DFT results

Q: What does r2SCAN+rVV10 give for bis(cyclopentadienyl)dimethylhafnium adsorbed on amorphous WO3 with 4.1 OH per nm² (a model of tungsten's native oxide) (1.46 nm² cell) (remark: one patch of a glass that a learned potential made)?
A: The adsorption-induced dipole moment per cell, positive if its positive end points away from the surface is 0.08 e Å, the ZPE correction to the adsorption energy is 0.03 eV and the entropy change on adsorption (harmonic approximation, 250 °C, 1 bar) is -190 J/(mol K).

Q: What does r2SCAN+rVV10 give for HCOOH adsorbed on a-HfO2 with a surface OH coverage of 6.7 per nm² (1.19 nm² cell) (remark: one patch of a glass that a learned potential made)?
A: The adsorption-induced dipole moment per cell, positive if its positive end points away from the surface is 0.08 e Å, the ZPE correction to the adsorption energy is 0.01 eV and the entropy change on adsorption (harmonic approximation, 250 °C, 1 bar) is -171 J/(mol K).

Q: What does r2SCAN+rVV10 give for dichlorobis(cyclopentadienyl)hafnium adsorbed on a-Al2O3 with a surface OH coverage of 7.2 per nm² (1.11 nm² cell) (remark: one patch of a glass that a learned potential made; the slab has a lower form)?
A: The adsorption-induced dipole moment per cell, positive if its positive end points away from the surface is 0.12 e Å, the ZPE correction to the adsorption energy is 0.05 eV and the entropy change on adsorption (harmonic approximation, 250 °C, 1 bar) is -204 J/(mol K).

Task: estimate the r2SCAN+rVV10 result for H2O adsorbed on a full inhibitor layer of pyridine (bound by pyridine → C5H4N* + ½ H2; 4.7 per nm²) on bare W(110) slab (1.48 nm² cell).
Answer: adsorption-induced dipole moment per cell, positive if its positive end points away from the surface 0.08 e Å, Δφ on adsorption -0.10 eV and ZPE correction to the adsorption energy 0.09 eV

Q: What does r2SCAN+rVV10 give for benzotriazole adsorbed on bare TiN(100) (1.16 nm² cell)?
A: The adsorption-induced dipole moment per cell, positive if its positive end points away from the surface is -0.22 e Å, the Δφ on adsorption is 0.31 eV, the ZPE correction to the adsorption energy is -0.02 eV and the entropy change on adsorption (harmonic approximation, 250 °C, 1 bar) is -193 J/(mol K).

Q: What does r2SCAN+rVV10 give for acetic acid adsorbed on β-Si3N4(0001) with 6.0 OH and 6.0 NH per nm² (1.50 nm² cell) (remark: the slab has a lower form)?
A: The adsorption-induced dipole moment per cell, positive if its positive end points away from the surface is 0.49 e Å, the ZPE correction to the adsorption energy is 0.04 eV and the entropy change on adsorption (harmonic approximation, 250 °C, 1 bar) is -161 J/(mol K).

Q: What does r2SCAN+rVV10 give for (tert-butyl)(dimethylamino)dimethylsilane adsorbed on bare Ru(0001) slab (1.01 nm² cell)?
A: The adsorption-induced dipole moment per cell, positive if its positive end points away from the surface is 0.92 e Å, the Δφ on adsorption is -1.68 eV, the ZPE correction to the adsorption energy is -0.01 eV and the entropy change on adsorption (harmonic approximation, 250 °C, 1 bar) is -226 J/(mol K).

Q: What does r2SCAN+rVV10 give for tricarbonyl(trimethylenemethane)ruthenium adsorbed on H-terminated Si0.5Ge0.5(100)-(2×1) (one H per dimer atom) (1.22 nm² cell) (remark: one random arrangement of the alloy)?
A: The adsorption-induced dipole moment per cell, positive if its positive end points away from the surface is -0.07 e Å, the ZPE correction to the adsorption energy is 0.01 eV and the entropy change on adsorption (harmonic approximation, 250 °C, 1 bar) is -170 J/(mol K).

Q: What does r2SCAN+rVV10 give for pyridine adsorbed on disordered RuO2 layer on Ru(0001), with 3.8 OH per nm² (a model of ruthenium's native oxide) (1.57 nm² cell) (remark: includes a rearrangement of the surface; one patch of a glass that a learned potential made)?
A: The adsorption-induced dipole moment per cell, positive if its positive end points away from the surface is 0.86 e Å, the Δφ on adsorption is -0.98 eV, the ZPE correction to the adsorption energy is 0.07 eV and the entropy change on adsorption (harmonic approximation, 250 °C, 1 bar) is -174 J/(mol K).

Q: What does r2SCAN+rVV10 give for tetrakis(dimethylamido)zirconium adsorbed on bare Mo(110) slab (1.12 nm² cell) (remark: crowded by its periodic images)?
A: The adsorption-induced dipole moment per cell, positive if its positive end points away from the surface is 1.03 e Å, the Δφ on adsorption is -1.70 eV, the ZPE correction to the adsorption energy is 0.02 eV and the entropy change on adsorption (harmonic approximation, 250 °C, 1 bar) is -298 J/(mol K).

Task: estimate the r2SCAN+rVV10 result for 1-hexyne adsorbed on a-SiO2 with a surface OH coverage of 4.1 per nm² (1.45 nm² cell) (remark: one patch of a glass that a learned potential made; the slab has a lower form).
Answer: adsorption-induced dipole moment per cell, positive if its positive end points away from the surface 0.06 e Å, ZPE correction to the adsorption energy 0.03 eV and entropy change on adsorption (harmonic approximation, 250 °C, 1 bar) -173 J/(mol K)

Q: What does r2SCAN+rVV10 give for isopropoxodimethylaluminium adsorbed on Cu2O(100) with 5.6 bridging OH per nm² (a model of copper's native oxide) (1.43 nm² cell) (remark: includes a rearrangement of the surface)?
A: The adsorption-induced dipole moment per cell, positive if its positive end points away from the surface is -0.03 e Å, the ZPE correction to the adsorption energy is 0.06 eV and the entropy change on adsorption (harmonic approximation, 250 °C, 1 bar) is -227 J/(mol K).